DFT results

Task: estimate the rev-vdW-DF2 result for the saddle point for O migration into the Ru(10-11) surface (4.5 oxygen adatoms per square nanometer (3 per cell), all left on the surface but the most weakly bound, which is between its best surface site and its best buried site no deeper than 2.15 Å).
Answer: height of O above the clean surface's top atoms -0.37 Å, distance from O to the nearest Ru 1.88 Å, distance from O to the nearest other O of the layer 3.56 Å and Bader charge of O -0.95 e

Task: estimate the LAK + Landauer transport result for B at the Σ5 (210)[001] symmetric tilt grain boundary in bcc W (substituting for W, 1.11 solute atoms per nm²) (remark: the same calculation in r2SCAN missed its lab check on pure metals' clean boundaries; the solute changed the boundary's structure; the functionals differ widely on the added resistance; may not be converged).
Answer: specific resistance added to the clean boundary's 0.080 fΩ m², specific resistance 1.67 fΩ m², mean electron reflection probability 55.6 % and Landauer conductance per area 0.3320 ×10¹⁵ S/m²

Task: estimate the r2SCAN with HSE06 band edges result for a substitutional chromium impurity at the aluminum site in gallium aluminum arsenide Ga7AlAs8 (F-43m, cubic) (chemically ordered alloy) (remark: this method missed its lab check).
Answer: highest stable charge 1 e and lowest stable charge -1 e

Q: What does HSE06 give for substitutional carbon (C_O) with additional hydrogen near the a-HfO2/a-InGaZn4O7 heterointerface (3.7 angstroms inside the InGaZn4O7 (amorphous) from interface 1) (remark: one site in one model; includes a wider rearrangement of the stack; an unsure charge correction; the passivant doesn't stay bonded at the defect; binding against interstitial H probably comes from the glass's unlike sites, not an attraction; not checked against measurements)?
A: The binding energy (positive if bound) relative to interstitial H 5.8 Å into the amorphous InGaZn4O7 (Fermi level at mid-gap of amorphous InGaZn4O7) is 1.02 eV.

Task: estimate the r2SCAN+rVV10 result for a 3-atom Sn cluster on a free monolayer of MoS2, with one top S in 16 missing (lowest form found, unreacted with the surface) (remark: this method missed its lab check; each separated part has a vacancy of its own; the flat form isn't level).
Answer: binding energy per atom against isolated adatoms (positive if bound) -0.52 eV and energy to detach one atom as an isolated adatom -0.90 eV

Task: estimate the PBEsol ΔSCF on r2SCAN geometries result for a substitutional beryllium impurity at the silicon site next to a substitutional magnesium impurity at the silicon site in 4H-SiC (4H polytype, charge -2, on the Si site with 4 C at 1.88 to 1.89 Å, atom: Be with 4 C at 1.77 to 2.11 Å, part of the defect) (remark: such values missed their lab check, which had only other elements; the ground state's spin is unsure; less sure, as charge may have moved towards the hole).
Answer: core-level Be 1s binding-energy shift (relative to Be on Si's site at charge -2) 0.17 eV

Task: estimate the HSE06 result for an H-decorated V_Si near the Si4O5N2/Si(001) interface (Si side of interface 1, d = 1.0 Å) (remark: one site in one model; the passivant doesn't stay bonded at the defect).
Answer: net spin moment (charge state +2) 1 μB, length of the H atom's shortest bond, to N (charge state +2) 1.029 Å, intrinsic atomic orbital (IAO) charge of the H atom (charge state +2) 0.31 e and largest Hirshfeld spin of one atom, on Si (charge state +2) 0.50 μB

Task: estimate the HSE06 at r2SCAN's lattice result for Be on Ga's site next to Ga on Sb's site in zinc-blende GaSb (F-43m) (charge -1, C3v symmetry).
Answer: mean distance from Be to 3 Sb neighbours (for the defect's Be, 64-site cell, one k-point) 2.411 Å

Task: estimate the rev-vdW-DF2 result for Si(CH3)2 adsorbed on Al/Cu-terminated η2-CuAl(001) (axes b < c < a) (remark: this method missed its lab check).
Answer: formation energy (against CH4(g), SiH4(g) and H2(g)) 0.07 eV

Q: What does r2SCAN-D4//ωB97X-D3(BJ) give for the entrance-channel complex of the gas-phase WH2Cl3 + AlH3 → WH3Cl2 + AlH2Cl exchange reaction (S = 1/2) (remark: not checked against measurements; a structure keeps a stray imaginary mode; strong spin-orbit coupling is left out)?
A: The enthalpy at 298 K relative to the separated reactants is -126.5 kJ/mol.

Task: estimate the ωB97M-V//ωB97X-D3(BJ) result for the gas-phase abstraction NbH3Cp2 + NH2 → NbH2Cp2 + NH3 (remark: this method missed its lab check on transition metals' reaction enthalpies).
Answer: reaction enthalpy at 298 K -198.3 kJ/mol, Gibbs energy of reaction at 100 °C and 1 bar -200.7 kJ/mol, Gibbs energy of reaction at 200 °C and 1 bar -201.0 kJ/mol, Gibbs energy of reaction at 300 °C and 1 bar -201.3 kJ/mol and Gibbs energy of reaction at 400 °C and 1 bar -201.5 kJ/mol

Task: estimate the r2SCAN result for Br at the fcc Cu Σ5 (310)[001] symmetric tilt GB (one solute per 0.81 nm² of GB, occupying the Cu site that is most compressed) (remark: this method missed its lab check).
Answer: segregation energy from a substitutional site in bulk Cu (negative if bound) -0.94 eV

Q: What does HSE06 on r2SCAN geometries give for an In atom (bonded to 6 O; 2.58 Å from the defect) at an O vacancy holding one H (charge -1; as H on metal; the missing O was bonded to 1 In and 2 Ga; nearest metals Ga at 1.6 Å, In at 1.7 Å, Ga at 2.1 Å, In at 3.5 Å and In at 3.6 Å) in amorphous In-Ga-Zn oxide (In:Ga:Zn = 4:1:1) (remark: such values missed their lab check, which had only other elements; a learned potential made the glass; it may ionize in a larger cell; metals trap two of the electrons, and in HSE06 such forms are almost never as stable as charge +1)?
A: The quadrupole coupling C_Q of ¹¹⁵In is -174 MHz.

Q: What does r2SCAN give for Pt substituting for Ti in amorphous Ti35Al15N50 (mean of the per-site values) (remark: not checked against measurements; a learned potential made the glass; sites were chosen for an easy hop of the host's atom)?
A: The barrier to hop into a neighbouring Ti vacancy is 1.18 eV.

Q: What does HSE06 give for near-interfacial V_O defect containing 2 added H atoms, a-Hf0.5Zr0.5O2 on a-SiO2 (1.2 angstroms inside the Hf0.5Zr0.5O2 (amorphous) from interface 1) (remark: one site in one model; a metastable level; the passivant doesn't stay bonded at the defect; its depth differs with its charge; this method missed its lab check)?
A: The transition level above valence band of amorphous Hf0.5Zr0.5O2 (+3/+2) is 0.95 eV.

Q: What does RPBE//r2SCAN+rVV10 give for the reaction CBr4(g) → CBr3* + Br* (dissociative adsorption; CBr3 goes to the In atom and Br to the N atom) at two bonded surface atoms (bare In and bare N) on clean InN(10-10) (1.61 nm² cell) (remark: r2SCAN+rVV10 missed its lab check on barriers)?
A: The activation barrier (from the adsorbed state) is 0.69 eV, the transition-state energy (relative to the separated reactants) is 0.54 eV and the reverse barrier is 1.12 eV.

Task: estimate the r2SCAN + defect scattering theory result for the rearranged defect originating from N_Al in intermetallic Al4Ca (I4/mmm, tetragonal) (initial position: Al(4d)) (remark: not checked against measurements; a host atom left its site as it relaxed).
Answer: residual resistivity in the dilute limit (averaged over directions) 45.1 μΩ cm per at.%, residual resistivity in the dilute limit (along a) 25.2 μΩ cm per at.% and residual resistivity in the dilute limit (along c) 84.9 μΩ cm per at.%

Task: estimate the r2SCAN result for an O atom (bonded to 1 In, 1 Ga and 1 Zn; 1.85 Å from the defect) at interstitial H (charge -1; as a hydroxyl; nearest metals Ga at 2.4 Å, Ga at 2.8 Å, Zn at 2.8 Å, In at 2.9 Å and In at 3.1 Å) in amorphous In-Ga-Zn-O (In:Ga:Zn = 2:3:1) (remark: such values missed their lab check; a learned potential made the glass; it may ionize in a larger cell; metals trap two of the electrons, and in HSE06 such forms are almost never as stable as charge +1; includes a lasting rearrangement of the glass).
Answer: quadrupole coupling C_Q of ¹⁷O 3.06 MHz and field-gradient asymmetry η 0.55

Q: What does HSE06 ΔSCF give for a Si atom (bonded to 4 Si at 2.33 to 2.36 Å; 2.6 Å from the defect's centre; 7.9 Å into the Si from the other interface) at interstitial H (charge -1; 8.5 Å into the Si from the interface) in a stack of SiO2-on-silicon system with (111) substrate orientation (remark: atoms' shifts narrowly missed their lab check; one small model of the interface; the frozen core made Si's shifts 12% too large in test molecules)?
A: The core-level Si 2p binding-energy shift (relative to the mean line inside the Si without the defect) is -0.56 eV.

Q: What does r2SCAN+rVV10 give for polar orthorhombic (Pca21) Hf0.75Zr0.25O2 with Ti on 3.12% of the cation sites (stress-free, one quasi-random Hf23Zr8TiO64 cell, uniform polarization reversal with the polar and spacer layers swapping roles) (remark: this method missed its lab check; another path to the same state is lower; real films switch at far lower fields)?
A: The intrinsic coercive field from the path's steepest slope (forward) is 15.4 MV/cm and the intrinsic coercive field from the path's steepest slope (backward) is 15.7 MV/cm.

Q: What does r2SCAN ΔSCF on r2SCAN+rVV10 geometries give for a surface Ga atom (bonded to 3 N, and to F of the adsorbate; 0.1 Å below the adsorbate-free surface's top heavy atom; one of 2 alike) beside the adsorbed product of the step WF6 → WF5* + F* on bare GaN(10-10) (coverage 1.01 per nm²) (remark: its lab check passed, but had no case like this; its calibration, in a metal, may not carry over; the product may have lower forms)?
A: The core-level Ga 2p3/2 binding energy (from the vacuum level of the adsorbate-free surface, calibrated to one measured line) is 1122.07 eV.

Task: estimate the r2SCAN ΔSCF on r2SCAN+rVV10 geometries result for an F atom (bonded to Mo; F-Mo 1.81 Å; one of 2 alike) of intact adsorbed MoF6 on bare (010) β-Ga2O3 (adsorbed at a surface density of 0.73 × 10¹⁴ per cm²) (remark: not checked against measurements; the surface is metastable, as it has a lower form; partly dissociated, with a bond stretched by over 18%; at best metastable, as a reacted form is lower; a bond of the surface opens; less sure, as electrons probably drifted into a level that the hole pulls down).
Answer: core-level F 1s binding-energy shift (relative to F bonded to Mo in gaseous MoF6) -2.20 eV and final-state (screening) part of the F 1s shift (relative to F bonded to Mo in gaseous MoF6) -1.48 eV

Q: What does r2SCAN give for RhAl (Pm-3m) (in tension along [111], other stresses relaxed) (remark: past the first instability in r2SCAN)?
A: The transverse strain (along [1-10], at 17.5% tensile strain) is -4.2 %, the transverse strain (along [1-10], at 20% tensile strain) is -4.8 %, the transverse strain (along [1-10], at 22.5% tensile strain) is -5.3 %, the transverse strain (along [1-10], at 25% tensile strain) is -5.8 %, the transverse strain (along [1-10], at 27.5% tensile strain) is -6.4 % and the transverse strain (along [1-10], at 30% tensile strain) is -6.9 %.

Q: What does HSE06 (relaxed in HSE06) give for interstitial H in amorphous InGaZnO4 (cooling rate of 3 × 10¹² K/s) (EF − E_CBM = 0, Δμ = 0 with respect to ½H2) (remark: a learned potential made the glass; the activation energy is too high, to judge by measurements)?
A: The standard deviation over samples of the lowest formation energy plus long-range migration barrier (charge +1) is 0.10 eV.

Task: estimate the PBEsol on r2SCAN geometries result for osmium diffusion by exchange with a vacancy in tungsten silicide WSi2 (I4/mmm, tetragonal) (at a W lattice site with a paired W vacancy, rich limits bounded by the pure elements or by spontaneously forming vacancies, no competing compounds included) (remark: the same calculation in r2SCAN missed its lab check; may not be converged with the cell's size; an upper bound; diffusion in real samples may be far faster).
Answer: activation energy of diffusion with equilibrium vacancies (W-rich) 9.71 eV and activation energy of diffusion with equilibrium vacancies (Si-rich) 8.37 eV

Task: estimate the r2SCAN-D4//ωB97X-D3(BJ) result for gaseous Ge(dmae)2 (name: bis(2-dimethylaminoethoxo)germanium) (remark: not checked against measurements).
Answer: vertical ionization energy 6.82 eV and adiabatic ionization energy 6.27 eV

Task: estimate the RPBE//rev-vdW-DF2 result for CH3CH(CH3)NC(CH3)NC(CH3)CH3 surface species on a NiAl(100) slab with aluminum termination (remark: the same calculation in rev-vdW-DF2 missed its lab check).
Answer: adsorption energy (negative if bound) -1.77 eV and formation energy (against CH4(g), NH3(g) and H2(g)) 7.54 eV

Task: estimate the PBEsol on HSE06 geometries result for a substitutional silver impurity at the zinc site next to a substitutional fluorine impurity at the oxygen site in wurtzite ZnO (P6_3mc, hexagonal) (charge +1, spin 1/2, about Cs symmetry, nucleus: Zn with 4 O at 1.96 to 1.98 Å, 3.53 Å from the atom with the most spin).
Answer: quadrupole coupling eQVzz/h of ⁶⁷Zn 2.97 MHz and net spin on the atom (in its Voronoi cell) 0.010 electrons

Q: What does r2SCAN give for a substitutional nitrogen impurity at the oxygen site next to a substitutional scandium impurity at the hafnium site in hafnium zirconium oxide HfZrO4 (Pc, monoclinic) (polar o-phase, (001) planes stacked Hf/Zr/Hf/Zr, q = 0, O site with 2 × d(Hf–O) of 2.04–2.13 Å and 1 × d(Zr–O) of 2.17 Å) (remark: such values missed their lab check)?
A: The initial-state O 1s binding-energy shift from the perfect crystal (one atom 3.1 Å from the defect's centre, the higher in value of 2 sorts there) is -0.10 eV, the initial-state O 1s binding-energy shift from the perfect crystal (one atom 3.4 Å from the defect's centre) is -0.04 eV, the initial-state O 1s binding-energy shift from the perfect crystal (one atom 3.5 Å from the defect's centre) is -0.08 eV, the initial-state O 1s binding-energy shift from the perfect crystal (one atom 3.7 Å from the defect's centre) is 0.19 eV, the initial-state O 1s binding-energy shift from the perfect crystal (one atom 4.0 Å from the defect's centre) is -0.08 eV and the initial-state O 1s binding-energy shift from the perfect crystal (one atom 4.2 Å from the defect's centre) is 0.17 eV.

Task: estimate the r2SCAN on HSE06 geometries result for a substitutional aluminum impurity at the hafnium site next to a substitutional tantalum impurity at the hafnium site in o-HfO2 (Pca2_1, orthorhombic) (charge +1, spin 1/2, about C1 symmetry, nucleus: Hf with 7 O at 2.01 to 2.33 Å, 2.33 Å from the atom with the most spin) (remark: the electron may be partly the host's own).
Answer: net spin on the atom (in its Voronoi cell) -0.007 electrons

Task: estimate the rev-vdW-DF2 result for the band of the Si-O stretch of OH bonded to Si (mixed with the bend of OH bonded to Si; motion of the slab's own bonds; the higher in wavenumber of 2 such; one mode per cell) at the reacting site before the step O-SiMe3* + SiH(NMe2)3 → O-SiH(NMe2)2* + SiMe3(NMe2) (earlier: SiMe3(NMe2) binds at O-H and loses NMe2 as HNMe2) on α-cristobalite SiO2(101) surface with 4.9 single silanol groups per nm² (1.6 nm² per periodic cell) (remark: not checked against measurements).
Answer: infrared intensity (per cell, field normal to the surface) 0.5 km/mol

Q: What does PBEsol give for bismuth at a substitutional site next to silicon at a substitutional site in diamond-cubic Ge (Fd-3m, cubic) (at the measured lattice, charge +1, C3v symmetry, local vibrational mode: the highest of 2, 2-fold degenerate)?
A: The harmonic wavenumber (64-site cell, one k-point) is 390 cm-1.